Computed values

HSE06 predicts that the S 2p3/2 photoelectron line of Zn4Se3S (P-43m, no. 215) has a core-level binding energy referenced to the VBM of 160.62 eV. r2SCAN gives the O 1s core level of SeO2 (P42/mbc) (reference: IrO2, in space group 136) a core-level binding energy referenced to the VBM of 529.11 eV, a core-level shift of -0.89 eV, an initial-state shift of -2.40 eV and a screening contribution to the core-level shift of 1.51 eV.